{"formula": "Al adatom layer on Al/Ni-terminated NiAl(110)", "case": "lateral cell area: 0.94 nm²", "xc": "rev-vdW-DF2", "remark": "not checked against measurements; lies above a mixture of thinner and denser layers in rev-vdW-DF2", "mean formation energy per adsorbate under Al-rich conditions (μ_Al of the bulk solid) at 4.3 nm⁻² [eV]": -0.07, "mean formation energy per adsorbate under Al-rich conditions (μ_Al of the bulk solid) at 6.4 nm⁻² [eV]": -0.15, "mean formation energy per adsorbate under Al-rich conditions (μ_Al of the bulk solid) at 8.5 nm⁻² [eV]": -0.22, "mean formation energy per adsorbate under Al-rich conditions (μ_Al of the bulk solid) at 10.7 nm⁻² [eV]": -0.26}